First-principles data

According to r²SCAN, Ti2ZrC in R-3m, #166 has a cell volume per atom of 15.6 Å³/atom. According to HSE06, orthoferrite FeYbO3 has a calculated band-gap energy of 3.62 eV. In the lab, it shows an optical gap of 2.1 eV (orthorhombic). At the HSE06 level, full-Heusler Fe2NbAl in Fm-3m shows a calculated smallest direct gap of 1.18 eV. According to spin-polarised G₀W₀@HSE06, FeO in Immm, #71 (start: HSE06) has an energy of the lowest unoccupied d state relative to the CBM (G0W0 on HSE06) of 1.10 eV. At the r²SCAN level, Al2SiC2 in P3m1, #156 (nonmagnetic calculation) shows an E_f of -0.12 eV/atom. At the r²SCAN level, Zr2InSiN5 in Cm, #8 shows a cell volume per atom of 12.3 Å³/atom. At the PBEsol+DMFT at 600 K with a fixed double counting level, Cr2MgSi2 in I4/mmm, #139 (double counting: fixed, bands: pbesol, kelvin: 600) shows a share of the density of states projected onto magnetic ions at the poorer gap edge in dynamical mean-field theory (0 if there is no gap or a wide band sets it) of 0.00 %. At the r²SCAN level, ZnPbO3 in R-3, #148 shows a rigidity modulus of 45 GPa and a modulus of elasticity in tension of 123 GPa. According to r²SCAN, Ru2Cu2O5 in C2, #5 has a largest atomic magnetic moment of 0.81 Bohr magnetons, a saturation magnetization of 0.01 T, a magnitude of the spin polarization at the Fermi level of 18 % and a min(E_non-FM) − EFM of -46 meV per magnetic atom. According to a test of r2SCAN+rVV10's magnetic order (no splitting calculated), OsTe2Cl12 in P-1, #2 has a mean altermagnetic spin-splitting energy calculated with the HSE06 hybrid functional of 0.000 eV. At the r2SCAN+rVV10 level, SnSF2 in I-4 shows an E_f of -1.78 eV/atom. At the r²SCAN level, CuZr2N3 in Immm shows a crystallographic density Dx of 6.59 g/cm³, a decomposition energy ΔEd (compound minus competing phases) of 100 meV/atom and a cohesive energy Ec of 6.25 eV/atom.